Within HSE06@PBE, monoclinic NaRbH₂O₂ [No. 6] (uniaxially strained by -2% along [001]) is found to have a calculated energy gap of 4.36 eV. Zn2SSe [P63mc] was studied in optB88-vdW, where its calculated energy gap equals 1.41 eV.